First-principles data

HSE06 hybrid DFT run on CuBS2 (I-42d, #122), +1.6% biaxial strain parallel to (100), zero out-of-plane strain finished: mean distance to the nearest neighbour = 2.045 Å, shortest distance from S to its first shell of neighbours = 1.953 Å, longest distance from S to its first shell of neighbours = 1.959 Å
r2SCAN+D3(BJ) run on C4H4AlI3N2 (P-1), on the lattice of C4H4GaI3N2 finished: mean distance to the nearest neighbour = 1.489 Å, mean distance from the Al site to its first shell of neighbours = 1.972 Å